## Al(CH3)Cl2 adsorbed on Al-terminated θ-CuAl2(001)
rev-vdW-DF2 results
remark: this method missed its lab check
adsorption energy (negative if bound): -1.64 eV
formation energy (against Al(s), CH4(g), HCl(g) and H2(g)): -3.17 eV

## additional Si adatom on Rh(111) already carrying 9.9 Si atoms/nm², slab area 1.01 × 10⁻¹⁴ cm² per cell
rev-vdW-DF2 results
shortest bond from adsorbate Si to surface Rh: 2.37 Å
shortest bond from adsorbate Si to surface Si: 2.73 Å

## ferroelectric LiTaO3 (R3c), Mo on Li's site
r2SCAN with HSE06 band edges results
remark: less sure for a partly filled d or f shell; an unsure finite-size correction; the host's gap is unsure
transition level above valence band (+5/+4): 2.53 eV
transition level below conduction band (+5/+4): 2.91 eV
transition level above valence band (+4/+3): 2.80 eV
transition level below conduction band (+4/+3): 2.63 eV

## amorphous In-Ga-Zn oxide (In:Ga:Zn = 1:2:1), Zn atom (bonded to 5 O; 2.72 Å from the defect) at interstitial H (charge +1; as a hydroxyl; nearest metals Ga at 2.3 Å, Zn at 2.4 Å, Ga at 2.5 Å, Zn at 2.7 Å and Ga at 2.9 Å)
r2SCAN meta-GGA results
remark: such values missed their lab check; a learned potential made the glass
quadrupole coupling C_Q of ⁶⁷Zn: 29.3 MHz
field-gradient asymmetry η: 0.44